DFT results

PBEsol gives Na6TeSeH2 (Fm-3m) an average electron effective mass of 0.29 m0.
LDA predicts that CdGaAsS (R3m) has an average electron effective mass of 0.03 m0.
r2SCAN gives BaSrZr2As4O16 (C2/m) (remark: doubtful) an average electron effective mass of 0.98 m0.
PBEsol predicts that CuAgZnBr4 (P222) has an average electron effective mass of 0.24 m0.